Mg segregated to the Σ3 (111)[1-10] symmetric tilt GB in body-centred cubic W, on W sites, solute coverage 1.44 atoms/nm²; PBEsol+SOC + Landauer transport (remark: the same calculation in r2SCAN missed its lab check on pure metals' clean boundaries; may not be converged); excess specific resistance relative to the clean boundary: 0.010 fΩ m²; resistance–area product (RA): 1.45 fΩ m²; mean electron reflection probability: 53.5 %; Landauer conductance divided by cross-sectional area: 0.3682 ×10¹⁵ S/m²
Co at the Σ3 (112)[1-10] symmetric tilt grain boundary in fcc Ir, substituting for Ir, 2.76 solute atoms per nm²; r²SCAN + Landauer transport (remark: this method missed its lab check on pure metals' clean boundaries; the functionals differ widely on the added resistance; what a magnetic solute adds depends strongly on the functional; the functionals differ on the solute's moment; may not be converged); excess specific resistance relative to the clean boundary: 0.116 fΩ m²; resistance–area product (RA): 0.691 fΩ m²; mean electron reflection probability: 58.0 %; Landauer conductance divided by cross-sectional area: 0.8397 ×10¹⁵ S/m²
Zn substituting for Al at the Σ3 (111)[1-10] symmetric tilt grain boundary in CsCl-type NiAl, 1.76 solute atoms per nm²; LAK + Landauer transport (remark: the same calculation in r2SCAN missed its lab check on pure metals' clean boundaries; the solute hardly binds there; the solute's site lies off the boundary plane; may not be converged); excess specific resistance relative to the clean boundary: 0.032 fΩ m²; resistance–area product (RA): 0.750 fΩ m²; mean electron reflection probability: 44.7 %; Landauer conductance divided by cross-sectional area: 0.5963 ×10¹⁵ S/m²